1. CoNbGe2 [P4/nmm], (100) face, 9.2 Å thick film: LDA (remark: doubtful: it includes the strain energy of another functional's geometry) surface formation energy 2.15 J/m²
2. Zn3CuS4 [P-43m]: LDA average volume per atom 18.4 Å3/atom